DFT results

Ti2W5 (C2/m, #12) was studied in DFT (r2SCAN), where its average first-shell bond length around the W site equals 2.899 Å.